1. O dangling bond (backed by one Si) with added H near the interface of SiO2 on Si(001) (model 3), 5.4 Å deep in a-SiO2, measured from interface 1: HSE06 (remark: one site in one model; shallow levels aren't counted; a lower structure may be missing) stable charge across the gap of Si 0.00 e